Computed values

When LiIrSe2 [P-3m1] is calculated with DFT-PBEsol, the Debye temperature from elastic constants is 279.1 K.
We ran PET-MAD-S 1.6 (machine-learned potential) on InGaB2As4 [Amm2] and found that its Debye temperature from elastic constants is 385.3 K.
When CuZn2BS4 [I-4] is calculated with HSEsol, the Debye temperature from elastic constants is 441.4 K.
When MgCdSSe [Pmm2] is calculated with DFT-PBEsol, the Debye temperature from elastic constants is 227.9 K.
We ran DFT-PBEsol on CsScTe$_2$ [P6$_3$/mmc] and found that its Debye temperature from elastic constants is 191.4 K.
When Pt$_2$PdGa [P4/mmm] is calculated with DFT-PBEsol, the Debye temperature from elastic constants is 269.2 K.
When CaSiN2 [I-42d] is calculated with DFT-PBEsol, the Debye temperature from elastic constants is 698.2 K.
We ran HSEsol on Ta$_2$Pb [I4/mmm] and found that its Debye temperature from elastic constants is 292.7 K.